First-principles data

1. ruthenium monoaluminide (space group Pm-3m), interstitial I (I_i) diffusion, in its equilibrium configuration I kicks out a host Al atom and occupies its site: r2SCAN + harmonic transition-state theory (remark: not checked against measurements; the lowest interstitial has a host atom off its site, which may take a high barrier to reach; the small cell strains the interstitial, raising its energy; the small cell strains the saddle, raising its energy; most of the impurity would be trapped at vacancies, so a measured diffusivity would be lower; reaching this path from the most stable site may cost more) log₁₀ D (D in m²/s) at 100 °C -29.3, log₁₀ D (D in m²/s) at 400 °C -19.5, log₁₀ D (D in m²/s) at 800 °C -15.0, apparent activation energy of the diffusion coefficient at 400 °C 1.63 eV, log₁₀ of the diffusivity prefactor in m²/s at 400 °C -7.3
2. zirconium disilicide (space group Cmcm), interstitial O (O_i) diffusion, along [010], the slowest diffusion direction: RPBE + harmonic transition-state theory on rescaled r2SCAN geometries and vibrations (remark: not checked against measurements; an unconverged hop may be higher; most of the impurity would be trapped at vacancies, so a measured diffusivity would be lower) log₁₀ D (D in m²/s) at 100 °C -22.8, log₁₀ D (D in m²/s) at 400 °C -15.5, log₁₀ D (D in m²/s) at 800 °C -12.2, apparent activation energy of the diffusion coefficient at 400 °C 1.21 eV, log₁₀ of the diffusivity prefactor in m²/s at 400 °C -6.5
3. wolfram (space group Pm-3n), interstitial Br (Br_i) diffusion: PBEsol + harmonic transition-state theory on rescaled r2SCAN geometries and vibrations (remark: not checked against measurements; the small cell strains the saddle, raising its energy; most of the impurity would be trapped at vacancies, so a measured diffusivity would be lower) log₁₀ D (D in m²/s) at 100 °C -17.0, log₁₀ D (D in m²/s) at 400 °C -12.2, log₁₀ D (D in m²/s) at 800 °C -9.9, apparent activation energy of the diffusion coefficient at 400 °C 0.80 eV, log₁₀ of the diffusivity prefactor in m²/s at 400 °C -6.1
4. one nitrogen atom introduced into the amorphous Ti37Al27C36 structure, over-barrier hopping only, averaged over simulation cells: RPBE + harmonic transition-state theory on rescaled r2SCAN geometries and vibrations (remark: not checked against measurements; the glass itself settled at a site, which makes this unsure; a cell of the glass isn't fully settled; the settled glass's own saddles weren't calculated, which makes the barrier unsure; a most stable site has a host atom moved to another place, and a lower one may have been missed; for H in metallic glasses such barriers are mostly above the measured ones; a learned potential made the glass; may be off by several orders of magnitude) log10 diffusivity (m²/s, 25 °C) -34.3, log10 diffusivity (m²/s, 100 °C) -28.7, log10 diffusivity (m²/s, 400 °C) -18.8
5. Hf (space group P63/mmc), C migration by the interstitial mechanism, in the slowest direction, nearly isotropic: PBEsol + harmonic transition-state theory on rescaled r2SCAN geometries and vibrations (remark: the same calculation in r2SCAN missed its lab check on diffusivities) log₁₀ D (D in m²/s) at 100 °C -42.9, log₁₀ D (D in m²/s) at 400 °C -26.4, log₁₀ D (D in m²/s) at 800 °C -18.7, apparent activation energy of the diffusion coefficient at 400 °C 2.75 eV, log₁₀ of the diffusivity prefactor in m²/s at 400 °C -5.8
6. molybdenum monophosphide (space group P-6m2), interstitial F (F_i) diffusion, direction of minimum diffusivity, lying in the (001) plane: RPBE + harmonic transition-state theory on rescaled r2SCAN geometries and vibrations (remark: not checked against measurements) log₁₀ D (D in m²/s) at 100 °C -35.1, log₁₀ D (D in m²/s) at 400 °C -22.0, log₁₀ D (D in m²/s) at 800 °C -15.9, apparent activation energy of the diffusion coefficient at 400 °C 2.19 eV, log₁₀ of the diffusivity prefactor in m²/s at 400 °C -5.6
7. TaC (space group Fm-3m), Ar migration by the interstitial mechanism, at rest Ar takes a site of C and pushes that atom out: r2SCAN+rVV10 + harmonic transition-state theory on rescaled r2SCAN geometries and vibrations (remark: not checked against measurements; the small cell strains the interstitial, raising its energy; the small cell strains the saddle, raising its energy; a lower path may have been missed; most of the impurity would be trapped at vacancies, so a measured diffusivity would be lower) log₁₀ D (D in m²/s) at 100 °C -54.9, log₁₀ D (D in m²/s) at 400 °C -33.9, log₁₀ D (D in m²/s) at 800 °C -24.2, apparent activation energy of the diffusion coefficient at 400 °C 3.48 eV, log₁₀ of the diffusivity prefactor in m²/s at 400 °C -7.8
8. IrAl (space group Pm-3m), interstitial Br (Br_i) diffusion: RPBE + harmonic transition-state theory on rescaled r2SCAN geometries and vibrations (remark: not checked against measurements; the real crystal is probably full of vacancies, unlike this ideal one; the small cell strains the interstitial, raising its energy; the small cell strains the saddle, raising its energy; the path seems to pass a lower site, so the real barrier is higher; most of the impurity would be trapped at vacancies, so a measured diffusivity would be lower) log₁₀ D (D in m²/s) at 100 °C -20.0, log₁₀ D (D in m²/s) at 400 °C -14.4, log₁₀ D (D in m²/s) at 800 °C -11.8, apparent activation energy of the diffusion coefficient at 400 °C 0.93 eV, log₁₀ of the diffusivity prefactor in m²/s at 400 °C -7.4
9. Ni2Al3 (space group P-3m1), interstitial B (B_i) diffusion, B on the Ni site with that atom kicked out in the ground state, along the fastest diffusion direction, in the (001) plane: RPBE + harmonic transition-state theory on rescaled r2SCAN geometries and vibrations (remark: not checked against measurements; the lowest interstitial has a host atom off its site, which may take a high barrier to reach; in the undisturbed crystal it would dissolve less, bind to vacancies more strongly and perhaps move faster; reaching this path from the most stable site may cost more) log₁₀ D (D in m²/s) at 100 °C -15.9, log₁₀ D (D in m²/s) at 400 °C -12.0, log₁₀ D (D in m²/s) at 800 °C -10.1, apparent activation energy of the diffusion coefficient at 400 °C 0.65 eV, log₁₀ of the diffusivity prefactor in m²/s at 400 °C -7.1
10. columbium carbide (space group Fm-3m), interstitial B (B_i) diffusion: RPBE + harmonic transition-state theory on rescaled r2SCAN geometries and vibrations (remark: not checked against measurements; most of the impurity would be trapped at vacancies, so a measured diffusivity would be lower) log₁₀ D (D in m²/s) at 100 °C -24.2, log₁₀ D (D in m²/s) at 400 °C -16.5, log₁₀ D (D in m²/s) at 800 °C -12.9, apparent activation energy of the diffusion coefficient at 400 °C 1.28 eV, log₁₀ of the diffusivity prefactor in m²/s at 400 °C -6.9
11. ScAl (space group Pm-3m), interstitial Ar (Ar_i) diffusion: r2SCAN + harmonic transition-state theory (remark: not checked against measurements; the whole cell distorts at a saddle, so it may depend much on the cell's size; most of the impurity would be trapped at vacancies, so a measured diffusivity would be lower) log₁₀ D (D in m²/s) at 100 °C -15.8, log₁₀ D (D in m²/s) at 400 °C -11.5, log₁₀ D (D in m²/s) at 800 °C -9.4, apparent activation energy of the diffusion coefficient at 400 °C 0.72 eV, log₁₀ of the diffusivity prefactor in m²/s at 400 °C -6.0
12. iridium monosilicide (space group Pnma), interstitial Ar (Ar_i) diffusion, argon substitutes for and ejects a lattice silicon atom during migration, along [010], where diffusion is fastest: PBEsol + harmonic transition-state theory on rescaled r2SCAN geometries and vibrations (remark: not checked against measurements; the small cell strains the interstitial, raising its energy; the small cell strains the saddle, raising its energy; one saddle of the network is mostly a move of host atoms, with an assumed prefactor; a lower path may have been missed; most of the impurity would be trapped at vacancies, so a measured diffusivity would be lower) log₁₀ D (D in m²/s) at 100 °C -33.8, log₁₀ D (D in m²/s) at 400 °C -22.0, log₁₀ D (D in m²/s) at 800 °C -16.5, apparent activation energy of the diffusion coefficient at 400 °C 1.97 eV, log₁₀ of the diffusivity prefactor in m²/s at 400 °C -7.2